formula & system & method & remark & result \\
\hline
H-terminated Si(100)-(2×1) (one H per dimer atom) & band of the bend of SiH bonded to three Si (2 modes per cell) at the reacting site before the step Si-H* + AlMe3 → Si-AlMe2* + CH4, 1.2 nm² cell & DFT (PBEsol) & not checked against measurements; rough, from few k-points & IR intensity per cell summed over both in-plane directions 580 km/mol \\
α-cristobalite SiO2(101) with 4.9 single silanols per nm² & band of the rock of CH2 bonded to two C (mixed with the rock of CH3 bonded to C; one mode per cell) at the reacting site after the step O-H* + Ru(EtCp)(dmpd) → O-Ru(EtCp)* + Hdmpd (dmpd = 2,4-dimethylpentadienyl), 1.6 nm² cell & DFT (PBEsol) & not checked against measurements; the product may have lower forms; rough, from few k-points & IR intensity per cell summed over both in-plane directions 13 km/mol \\
hydroxylated alpha-Al2O3 (0001) carrying 15.3 × 10¹⁴ bridging OH/cm² & band of the bend of OH bonded to two Al and Hf (the higher in wavenumber of 2 such; 2 modes per cell) at the reacting site before the step O-HfCl3* + H2O → O-HfCl2(OH)* + HCl (earlier: HfCl4 binds at O-H and loses Cl as HCl), 1.4 nm² cell & DFT (PBEsol) & not checked against measurements & IR intensity per cell with the field normal to the surface 72 km/mol \\
β-Si3N4(0001) covered with NH2 (6.0 nm⁻²) and NH (6.0 nm⁻²) & band of the scissor of NH2 bonded to Hf and Si (one mode per cell) at the reacting site after the step N-H* + Hf(NMe2)4 → N-Hf(NMe2)3* + HNMe2, 1.5 nm² cell & r²SCAN+rVV10 & not checked against measurements; the product may have lower forms & IR intensity per cell with the field normal to the surface 5.4 km/mol \\
NH2/H-terminated AlN(10-10) (one NH2 on each surface Al, one H on each surface N) & band of the antisymmetric deformation of CH3 bonded to C (mixed with the antisymmetric deformation of CH3 bonded to N; scissor of CH2 bonded to C and N; 5 modes per cell) at the reacting site after the step N-H* + Hf(NEtMe)4 → N-Hf(NEtMe)3* + HNEtMe, 0.9 nm² cell & r²SCAN+rVV10 & not checked against measurements; noisy force constants; the product may have lower forms & IR intensity per cell with the field normal to the surface 4.0 km/mol \\
hydroxylated m-HfO2(-111) with 2.3 terminal and 2.3 bridging OH groups per nm² & band of the antisymmetric deformation of CH3 bonded to Si (6 modes per cell) at the reacting site after the step O-H* + SiMe3Cl → O-SiMe3* + HCl, 1.3 nm² cell & DFT (PBEsol) & not checked against measurements; the product may have lower forms; rough, from few k-points & IR intensity per cell summed over both in-plane directions 11 km/mol \\
bare Ru(0001) & band of the rock of NH2 bonded to two Ru (one mode per cell) at the reacting site after the step NH3 → NH2* + H* (NH3 dissociates at a bond to H), 1.0 nm² cell & rev-vdW-DF2 & not checked against measurements; the product may have lower forms & IR intensity per cell with the field normal to the surface 0.0 km/mol \\
(2×1)-reconstructed Ge(100) surface with each dimer capped by one OH and one H and all OH on the same side of the row & band of the bend of OH bonded to Ge (the higher in wavenumber of 2 such; 2 modes per cell) at the reacting site after the step O-H* + SiMe3(NMe2) → O-SiMe3* + HNMe2, 1.3 nm² cell & rev-vdW-DF2 & not checked against measurements; the product may have lower forms & IR intensity per cell with the field normal to the surface 59 km/mol \\
hydroxylated bixbyite In2O3(111), with 3.4 bridging OH per nm² & band of the bend of OH bonded to two In (3 modes per cell), 1.8 nm² cell & r²SCAN+rVV10 & not checked against measurements & IR intensity per cell with the field normal to the surface 0.7 km/mol \\